Computed values

| crystal | symmetry | case | method | calculated E_gap [eV] | observed |
|---|---|---|---|---|---|
| Be₃Hg₃SeTe₅ | P3m1 | +2% strain applied along the [0001] axis | MN12-SX | 0.2 | - |
| SrTiP₂O₈ | P-3m1 | - | r²SCAN | 2.7 | SrTiP2O8 (phase not stated): optical gap = 3.6 eV (UV absorption edge, UV-Vis absorption) |
| FeNi₂S₄ | C2/m | - | LDA | 0.0 | - |
| Si₇C | Pm | - | PBEsol | 0.0 | - |